DFT results

Sr2CmMoO6 (P21/c); r2SCAN+U; formation energy: -2.96 eV/atom
C18H19N (C2); r2SCAN+rVV10; formation energy: -0.03 eV/atom